DFT results

With PET-OMat-S (machine-learned potential), we obtain for ordered Mg0.4Zn0.6S0.4Se0.6 (space group R3m) an energy of formation of -0.96 eV per atom. Calculations on InNa2SbIBr5 (space group P1) with r2SCAN meta-GGA yield an energy of formation of -1.18 eV per atom. Calculations on Zn2MgSe3 (space group Imm2) with r2SCAN meta-GGA yield an energy of formation of -1.04 eV per atom. With SG4, we obtain for ScTiN2 (space group R-3m) an energy of formation of -1.94 eV per atom. Calculations on AgPtRhNb (space group I-4m2) with SevenNet-0 (machine-learned potential) yield an energy of formation of -0.33 eV per atom. Calculations on AlAuSe2 (space group R-3m) with optB88-vdW (remark: doubtful: it includes the strain energy of another functional's geometry) yield an energy of formation of -0.55 eV per atom. With N12, we obtain for Rh2Zr (space group P63/mmc) an energy of formation of -0.73 eV per atom. With GGA-PBEsol, we obtain for Al6MoNb (space group P4/mmm) an energy of formation of -0.35 eV per atom. Calculations on ordered Hf0.5Ti0.5S3 (space group Pm) with DFT-LDA (remark: doubtful: it includes the strain energy of another functional's geometry) yield an energy of formation of -1.27 eV per atom. With r2SCAN meta-GGA, we obtain for Hf4N3 (space group I4/mmm) an energy of formation of -1.62 eV per atom. Calculations on InCuSiSe4 (space group I-4) with HSE06 hybrid DFT yield an energy of formation of -0.56 eV per atom. With r²SCAN-L, we obtain for ZnSbSe (space group Pmn21) (remark: doubtful: it includes the strain energy of another functional's geometry) an energy of formation of -0.18 eV per atom. With mBEEF, we obtain for GaCaSrSbO6 (space group I-4) an energy of formation of -2.47 eV per atom. Calculations on ordered CsSnBr0.5Cl2.5 (space group Cm) with r2SCAN meta-GGA yield an energy of formation of -1.60 eV per atom. Calculations on Al6GaSb3As4 (space group R3m) with GGA-PBEsol yield an energy of formation of -0.24 eV per atom. Calculations on Cu3PSe4 (copper selenophosphate) (space group P-43m) with optB86b-vdW (remark: doubtful: it includes the strain energy of another functional's geometry) yield an energy of formation of -0.09 eV per atom.